First-principles data

InGa₄AlP₆ (Cm, no. 8) (under biaxial strain of +0.5% in the (100) plane) was studied in GGA-PBEsol, where its volume equals 21.1 Å3/atom.